crystal & symmetry & theory & remark & formation energy from the elements [eV/atom] \\
\hline
Fe$_7$Pt$_8$Co & Cmmm & AM05 & doubtful: it includes the strain energy of another functional's geometry & -0.19 \\
HfTi$_2$VSe$_8$ & P2 & rSCAN & doubtful: it includes the strain energy of another functional's geometry & -1.02 \\
MoSiC$_2$ & R3m & PBE & - & 0.25 \\
BaZrPb$_2$Se$_7$ & Imma & PBEsol & - & -0.70 \\